cadmium tungsten nitride Cd₃WN₄ (space group I4̄2m, #121)
functional: DFT (PBEsol)
remark: doubtful: two programs disagree under PBEsol
lattice thermal conductivity parallel to c (300 K): 11.57 W/mK

copper tin oxide Cu₂SnO₃ (space group Imm2, #44)
functional: HSE06 hybrid DFT
density of states within about 0.2 eV of the Fermi energy: 0.079 states/eV per atom